- amorphous InGaO_x (In/Ga = 1/5), O atom (bonded to 1 In and 2 Ga at 1.84 to 2.19 Å), melt-quench model no. 5, without defects: LAK on r²SCAN geometries (remark: such values missed their lab check; a learned potential made the glass; the sign means little, as η is near 1) ¹⁷O quadrupole coupling constant (C_Q) -5.40 MHz